Calculated properties

[PBEsol on HSE06 geometries] c-boron nitride, substitutional silicon on the boron site complexed with interstitial hydrogen (Si_B–H_i), charge +1, spin 1/2, about C3v symmetry, nucleus: B with 4 N at 1.53 to 1.60 Å and 1 H at 1.60 Å, 1.6 Å from the atom with the most spin, mean of 3 alike (remark: this charge is never the stable one): isotropic component of the boron-11 hyperfine interaction = 16.8 MHz, axial part b of the boron-11 hyperfine tensor (where A∥ = a + 2b) = 1.74 MHz, boron-11 quadrupole coupling constant (QCC) = -0.57 MHz, spin density integrated over the atom's Voronoi cell = 0.007 electrons